DFT results

r²SCAN gives MgZr (space group P-3m1) a density of states at the Fermi level of 0.56 per eV per atom.
r²SCAN gives Sc2Pt2Zn (space group P4/mbm) a density of states at the Fermi level of 0.69 per eV per atom.